Crystal & Symmetry & Case & Functional & Result \\
\hline
HoCoSi & Pnma & (101) surface & RPBE & adsorption energy of C by RPBE 2.27 eV \\
half-Heusler PtMgSb(110) & - & - & RPBE & adsorption energy of C by RPBE 3.64 eV; adsorption energy of CH3 by RPBE 0.98 eV; adsorption energy of C less that of CH3 by RPBE 2.66 eV \\
TiNi6Pt4ZnAl8 & P4mm & (1110) surface & RPBE & adsorption energy of C by RPBE 2.65 eV \\
trigonal Pd2Co4CuTe12(0001) & P-31m & - & RPBE & adsorption energy of C by RPBE 4.45 eV; adsorption energy of CH3 by RPBE 1.37 eV; adsorption energy of C less that of CH3 by RPBE 3.09 eV \\